First-principles data

According to PBEsol ΔSCF on r²SCAN+rVV10 geometries, a C atom (in a molecule with no bond to the surface; bonded to 3 H and O; one of 3 alike) of intact adsorbed SiMe(OMe)3 on α-cristobalite SiO2(101) surface with 4.9 single silanol groups per nm² (coverage 0.61 per nm²) (remark: its lab check passed, but had no case like this) has a C 1s BE (vs. E_vac of the adsorbate-free surface, one-point calibration to experiment) of 292.47 eV.